{"formula": "electron-induced dipolar dissociation of gaseous RuBr₄ into Br⁻ and RuBr₃⁺", "xc": "CCSD(T)//ωB97X-D3(BJ)", "remark": "not checked against measurements; a ground state's spin is unsure", "thermochemical threshold energy at 0 K [eV]": 7.87}
{"formula": "gas-phase NH₂⁺ formation via e⁻ + ZrCl(NH₂)₃ → ZrCl(NH₂)₂ + NH₂⁺ + 2e⁻", "xc": "ωB97M-V//ωB97X-D3(BJ)", "remark": "not checked against measurements", "thermochemical threshold energy at 0 K [eV]": 15.37}
{"formula": "the gas-phase dissociative electron attachment e⁻ + HfCl(OH)3 → Hf(OH)3⁻ + Cl", "xc": "ωB97M-V//ωB97X-D3(BJ)", "remark": "not checked against measurements", "thermochemical threshold energy at 0 K [eV]": 4.97}
{"formula": "the gas-phase dissociative electron attachment e⁻ + guan → (CH3)2CHNCNCH(CH3)2 + NMe2⁻", "case": "parent molecule: the neutral radical of the N,N'-diisopropyl-2-dimethylamidoguanidinato ligand", "xc": "ωB97M-V//ωB97X-D3(BJ)", "remark": "not checked against measurements", "thermochemical threshold energy at 0 K [eV]": 0.31}
{"formula": "gas-phase dissociative ionization e⁻ + AlH2(iBu) → AlH2⁺ + iBu + 2 e⁻", "xc": "PBE0-D3(BJ)//ωB97X-D3(BJ)", "remark": "not checked against measurements", "thermochemical threshold energy at 0 K [eV]": 10.37}
{"formula": "the gas-phase dissociative electron attachment e⁻ + MoO2EtCl → MoO2Et + Cl⁻", "xc": "ωB97M-V//ωB97X-D3(BJ)", "remark": "not checked against measurements", "thermochemical threshold energy at 0 K [eV]": 0.64}
{"formula": "gas-phase dissociative electron attachment e⁻ + InMeEt → InEt + CH3⁻", "xc": "CCSD(T)//ωB97X-D3(BJ)", "remark": "not checked against measurements", "thermochemical threshold energy at 0 K [eV]": 1.03}
{"formula": "dissociative ionization of gaseous GeH₃(SiH₃) to GeH₃⁺ + SiH₃ + 2e⁻ by electron impact", "xc": "CCSD(T)//ωB97X-D3(BJ)", "remark": "not checked against measurements", "thermochemical threshold energy at 0 K [eV]": 11.08}
{"formula": "gas-phase dissociative ionization e⁻ + GeH2(NHMe2) → GeH2 + HNMe2⁺ + 2 e⁻", "xc": "CCSD(T)//ωB97X-D3(BJ)", "remark": "not checked against measurements", "thermochemical threshold energy at 0 K [eV]": 9.51}
{"formula": "gas-phase dissociative ionization e⁻ + LaCl2(OiPr) → LaCl2 + OiPr⁺ (rearranged) + 2 e⁻", "xc": "PBE0-D3(BJ)//ωB97X-D3(BJ)", "remark": "not checked against measurements", "thermochemical threshold energy at 0 K [eV]": 10.51}
{"formula": "the gas-phase dissociative ionization e⁻ + GaHEt → GaH + C2H5⁺ + 2 e⁻", "xc": "B2GP-PLYP-D3(BJ)//ωB97X-D3(BJ)", "remark": "not checked against measurements", "thermochemical threshold energy at 0 K [eV]": 9.37}
{"formula": "gas-phase dissociative ionization e⁻ + SiCl3(OMe) → SiCl2(OMe)⁺ + Cl + 2 e⁻", "xc": "r2SCAN-D4//ωB97X-D3(BJ)", "remark": "not checked against measurements", "thermochemical threshold energy at 0 K [eV]": 12.06}
{"formula": "gas-phase DEA reaction MgI(OH) + e⁻ → Mg(OH)⁻ + I", "xc": "CCSD(T)//ωB97X-D3(BJ)", "remark": "not checked against measurements", "thermochemical threshold energy at 0 K [eV]": 2.27}
{"formula": "gas-phase dissociative electron attachment e⁻ + Mo(NtBu)2 → Mo(NtBu) + NtBu⁻", "xc": "r2SCAN-D4//ωB97X-D3(BJ)", "remark": "not checked against measurements; a ground state's spin is unsure", "thermochemical threshold energy at 0 K [eV]": 4.77}
{"formula": "gas-phase dissociative electron attachment e⁻ + PH(tBu) → PH⁻ + tBu", "xc": "PBE0-D3(BJ)//ωB97X-D3(BJ)", "remark": "not checked against measurements", "thermochemical threshold energy at 0 K [eV]": 1.52}
{"formula": "gas-phase dissociative electron attachment e⁻ + SnMe2(vinyl) → SnMe2 + C2H3⁻", "xc": "ωB97M-V//ωB97X-D3(BJ)", "remark": "not checked against measurements", "thermochemical threshold energy at 0 K [eV]": 1.31}